Formula, Symmetry, System, experimental value, Theory, Remark, Result
TaSeS, P3m1, 3 + 3 superlattice, -, rev-vdW-DF2, -, density of states within about 0.4 eV of the Fermi level 0.485 states/eV per atom
IrRh2Ga3, P4/mmm, -, -, hybrid DFT (HSE06), -, energy of formation -0.8 eV/atom
ordered In0.5Ga0.25Al0.25Sb0.5As0.5, "Cm, monoclinic", 4:4 superlattice, -, DFT (PBEsol), -, volume 28 Å³/atom
TaTiNb4Mo6, "Cmmm, orthorhombic", 1:1 superlattice, -, OFR2, -, density of states within about 0.4 eV of the Fermi level 0.917 states/eV per atom
Hf2ZrScNb4, "Cmm2, orthorhombic", 2:2 superlattice, -, vdW-DF2, -, theoretical band gap 0.0 eV
ordered Ba0.5Sr0.5CdSb2, "P4mm, tetragonal", 1:1 superlattice, -, PBEsol+D3(BJ), -, volume 28 Å³/atom
ordered Ta0.5Nb0.5V2, "F-43m, cubic", -, -, DFT (PBEsol), -, energy of formation -0.1 eV/atom
Ga2PAs, Cm, -, -, DFT (LDA), -, volume 21 Å³/atom
Ni2CuAuSn8, "P4/mmm, tetragonal", 1:1 superlattice, -, MACE-MPA-0 (machine-learned potential), -, shear modulus (Hill average) 16.03 GPa; Young's modulus (Hill average) 44.75 GPa; elastic constant C11 96.35 GPa; elastic constant C12 69.76 GPa; elastic constant C13 50.71 GPa; elastic constant C33 111.8 GPa
Ta4Al3Si3, P2/m, 1 + 1 superlattice, -, AM05, doubtful: it includes the strain energy of another functional's geometry, energy of formation -0.3 eV/atom
Y2CuAgO4, "P-3m1, trigonal", 2:2 superlattice, -, BEEF-vdW, -, mean electron mass 1.15 m_e
C15 Laves phase TaV2, -, -, "bulk modulus = 194 GPa (C15, 298 K)", DFT (PBEsol), -, bulk modulus 212 GPa
wurtzite GaAs, P63mc, -, GaAs (F-43m): Young's modulus = 117 GPa; GaAs (phase not stated): shear modulus = 46.6 GPa (isotropic average), MACE-MPA-0+D3(BJ) (machine-learned potential), -, shear modulus (Hill average) 34.67 GPa; Young's modulus (Hill average) 90.34 GPa; elastic constant C11 123.8 GPa; elastic constant C12 57.83 GPa; elastic constant C13 41.00 GPa; elastic constant C33 161.7 GPa
LaGaTeSe, Pm, 4 + 4 superlattice, -, MS-PBEl, doubtful: it includes the strain energy of another functional's geometry, energy of formation -1.2 eV/atom
zircon dysprosium vanadate, -, -, -, TASK, -, net moment 0.8 μB/atom
CoNiSi2, "Pmm2, orthorhombic", 3:3 superlattice, -, DFT (PBEsol), -, theoretical band gap 0.0 eV